Simulation summary

r2SCAN meta-GGA gives Tl2WO4 (C2/m, monoclinic) a magnetic moment per atom of 0.00 μ_B/atom.

HSE06 hybrid DFT gives Ba3PbS4 (Pm-3m, cubic) a magnetic moment per atom of 0.00 μ_B/atom.

r2SCAN meta-GGA gives KSm2Hg2Tl (P4/mmm, tetragonal) (remark: 4f moments left out; the magnetic order is undecided) a magnetic moment per atom of 0.00 μ_B/atom.

r2SCAN meta-GGA gives Mg2Hg (P-62m, hexagonal) a magnetic moment per atom of 0.00 μ_B/atom.

r2SCAN meta-GGA predicts that CsTaO2F2 (P-62m, hexagonal) has a magnetic moment per atom of 0.00 μ_B/atom.

r2SCAN meta-GGA gives Cs8Hf4SbF21 (P3m1, trigonal) a magnetic moment per atom of 0.00 μ_B/atom.

r2SCAN+rVV10 gives CsZnAuCl4 (C2, monoclinic) a magnetic moment per atom of 0.00 μ_B/atom.

HSE06 hybrid DFT predicts that Mg3ScO3N (P4/nmm) has a magnetic moment per atom of 0.00 μ_B/atom.

rev-vdW-DF2 gives TlBiF4 (P21/m, monoclinic) a magnetic moment per atom of 0.00 μ_B/atom.

r2SCAN meta-GGA predicts that Pb2MgWO6 (R-3, rhombohedral) has a magnetic moment per atom of 0.00 μ_B/atom.

r2SCAN+rVV10 predicts that Na6CdTe4 (P63mc, hexagonal) has a magnetic moment per atom of 0.00 μ_B/atom.

r2SCAN meta-GGA gives B3AsS6 (Pa-3, cubic) a magnetic moment per atom of 0.00 μ_B/atom.